[LAK with a full core hole on r²SCAN geometries] a-InGaZnO (In:Ga:Zn = 3:1:2), O atom (of those within 4 Å) whose 1s level changes most at an O vacancy (charge +2) (remark: such values missed their lab check; a learned potential made the glass; some sites aren't minima in HSE06; some sites include a lasting rearrangement of the glass): mean O K-edge absorption onset over 29 sites (cross-section threshold 0.25 Mb, 1 eV broadening, calibrated to the measured ZnO peak) = 531.62 eV, minimum O K-edge absorption onset over 29 sites (cross-section threshold 0.25 Mb, 1 eV broadening, calibrated to the measured ZnO peak) = 530.40 eV, highest O K-edge XAS onset energy among 29 sites (at a cross section of 0.25 Mb, broadened by 1 eV, aligned to the experimental ZnO peak) = 532.56 eV, 1σ dispersion in the onset position of the oxygen K absorption edge over 29 sites = 0.53 eV, ⟨E_onset⟩ of the O K edge (mean of 6 sites coordinated to 2 In + 1 Ga + 1 Zn, σ_abs = 0.25 Mb, broadening 1 eV, aligned to exp. ZnO peak) = 531.87 eV, O K-edge absorption onset averaged over the 5 sites bonded to 2 In and 2 Zn (0.25 Mb threshold, 1 eV broadening, calibrated to the measured ZnO peak) = 531.34 eV
[r2SCAN] LiF (Fm-3m, cubic), cleavage along the (210) plane, interlayer spacing 0.89 Å at the cut, mixed Li/F termination on both faces: rigid-body separation energy E_sep at a crack opening of 1.05 Å = 1.050 J/m2, rigid-body separation energy E_sep at a crack opening of 1.4 Å = 1.298 J/m2, rigid-body separation energy E_sep at a crack opening of 1.9 Å = 1.504 J/m2, rigid-body separation energy E_sep at a crack opening of 2.6 Å = 1.630 J/m2, rigid-body separation energy E_sep at a crack opening of 3.6 Å = 1.678 J/m2, rigid separation energy in the large-separation limit = 1.691 J/m2
[LAK on r²SCAN geometries] amorphous Ga₂O₃, O atom (bonded to 3 Ga; 3.48 Å from the defect) at an O vacancy (charge +2; the missing O was bonded to 3 Ga; nearest metals Ga at 1.9 Å, Ga at 2.4 Å, Ga at 2.7 Å, Ga at 3.0 Å and Ga at 3.2 Å) (remark: such values missed their lab check; a learned potential made the glass): ¹⁷O quadrupole coupling C_Q (eQV_zz/h) = 4.81 MHz
[RPBE on rescaled r²SCAN geometries] ZrN (Fm-3m, cubic), P bound to the N vacancy (remark: not checked against measurements): base-10 logarithm of the number of vacancies per host atom needed to bind half of the phosphorus atoms at 100 °C = -72.2, base-10 logarithm of the number of vacancies per host atom needed to bind half of the phosphorus atoms at 400 °C = -39.8, base-10 logarithm of the number of vacancies per host atom needed to bind half of the phosphorus atoms at 800 °C = -24.7
[PBE0-D3(BJ) on r²SCAN+rVV10 geometries] a-Nb₂O₅, reaction Nb-O + CH3OH → Nb-OCH3 + H-O of one molecule with one Nb-O bond, one representative bond, d(Nb–O) = 2.15 Å, forming ∠Nb–O–Nb = 118° and 131°, attacked Nb bound to 6 O, leaving O to 3 Nb (remark: a learned potential made the glass): calculated band gap Eg at Γ of the pristine host (no molecule present) = 4.87 eV, calculated reactant-state energy gap of the cell at the Gamma point (molecule alongside) = 4.90 eV
[DD-PBE0] V_O in a-In-Ga-Mg-O (In:Ga:Mg = 1:1:1), mean of the values at the individual sites (remark: a learned potential made the glass; leaves out levels buried in the valence band, so may be too shallow): ε_def − E_CBM (occupied Kohn-Sham level), q = 0 = -2.70 eV
[PBE0-D3(BJ) on r²SCAN+rVV10 geometries] a-HfSiO₄, reaction Si-O + CH3OH → Si-OCH3 + H-O of one molecule with one Si-O bond, attack at Si with 4 O nearest neighbors, breaking a typical 1.66 Å bond to O, which has 1 Si and 2 Hf neighbors and bond angles of 100° and 101° with that bond (remark: not checked against measurements; a learned potential made the glass; other bonds change too; the search is unsure in glasses with a metal): energy of the unreacted molecule adjacent to the bond vs. the isolated molecule and guest-free glass = -0.41 eV
[PBEsol] amorphous SiO₂ with 4.1 OH/nm², band of the rock of CH3 bonded to C (mixed with the rock of CH3 bonded to N; rock of CH2 bonded to C and N; the higher in wavenumber of 2 such; one mode per cell) at the reacting site after the step O-H* + (O)2Hf(NEtMe)2* → (O)3Hf(NEtMe)* + HNEtMe (earlier: Hf(NEtMe)4 binds at O-H and loses NEtMe as HNEtMe, then the grafted group loses NEtMe as HNEtMe to another O-H), cell area 1.5 nm² (remark: such values missed their lab check in r2SCAN+rVV10; one small patch, and a learned potential made the glass; the product may have lower forms): band position (harmonic approximation) = 1189 1/cm
[PBEsol on rescaled r²SCAN geometries (VASP)] CdSe (P6₃mc, hexagonal), P solute atom at an Se lattice site near the I2 SF on (0001), charge state -1, relative to its bulk site on the lower-energy side of the polar fault (remark: not checked against measurements; uncertain by about 0.01 eV from the potential step across the fault): relative energy of the site in a cubic-stacked layer 0.4 Å from the fault centre towards the anion-terminated face = 0.013 eV, segregation energy in a cubic-stacked layer 3.1 Å from the fault centre towards the cation face = -0.003 eV
[PBEsol ΔSCF on r²SCAN+rVV10 geometries] clean amorphous Al₂O₃ surface, surface Al atom (bonded to 4 O, and to O of the adsorbate; 1.1 Å below the adsorbate-free surface's top heavy atom) beside intact adsorbed MeOH, coverage = 0.90/nm2 (remark: one small patch, and a learned potential made the glass; at best metastable, as a reacted form is lower): binding energy offset of the aluminum 2p3/2 photoemission peak from the substrate's own peak = 0.41 eV
[HSE06] N on Si's site near the interface of pseudomorphic Si0.75Ge0.25 on Si(001), 0.3 Å deep in Si₀.₇₅Ge₀.₂₅ from interface 1, site coordinated by 1 Ge and 3 Si (remark: one site in one model): net spin moment, q = -1 = 0.00 μB, nearest-neighbour distance of the N atom (N–Si), q = -1 = 1.811 Å, atomic charge of N in the intrinsic atomic orbital basis, charge state -1 = -0.99 e
[HSE06] N substituting for O at the (-111) twin boundary in monoclinic HfO₂, charge number -1, interfacial solute concentration of one atom per 1.32 nm^2 (remark: not checked against measurements; no finite-size charge correction; the two grains differ in potential): segregation energy at the most stable site, relative to a substitutional site in bulk HfO₂ (negative = favorable segregation) = -0.17 eV
[HSE06 on r²SCAN geometries] amorphous oxide of Ga and Zn in the atomic ratio 1:2, Zn atom (bonded to 3 O; 3.67 Å from the defect) at an O vacancy holding one H (charge +1; as H on metal; the missing O was bonded to 3 Ga; nearest metals Ga at 1.8 Å, Ga at 1.9 Å, Ga at 2.5 Å, Zn at 3.4 Å and Zn at 3.6 Å) (remark: such values missed their lab check; a learned potential made the glass; includes a lasting rearrangement of the glass): nuclear quadrupole coupling constant C_Q of ⁶⁷Zn = 49.5 MHz
[rev-vdW-DF2] subsurface Cl interstitial in Ti(0001), energetically most favourable site 2.15–4.3 Å into the slab, at 1.9 Cl atoms per square nanometre (remark: magnetic, but relaxed without spin): Cl z-coordinate relative to the top atoms of the clean slab (positive towards vacuum) = -3.23 Å, Cl–Ti nearest-neighbour distance = 2.31 Å, Bader effective charge of Cl = -1.28 e
[RPBE//rev-vdW-DF2] surface reaction HCHO_ads → CH₂_ads + O_ads on single-crystal Rh(100): transition-state energy relative to the adsorbed reactant = 1.05 eV, saddle-point energy with respect to the gaseous reactant = 0.42 eV
[RPBE on r²SCAN geometries] F-terminated Si(100)-(2×1) (one F per dimer atom), one impact of a neutral 50 eV Ar atom, impinging along the normal, 0.1 Å off the middle of the widest gap between top atoms, lateral distances 1.89 Å to Si sitting 1.2 Å below the top and 0.15 Å to Si sitting 2.5 Å below the top, 0 K slab, when the force on the projectile peaks (remark: not checked against measurements; one trajectory, not a mean): potential energy U, with U = 0 for the slab at rest and the projectile infinitely far away = 24.72 eV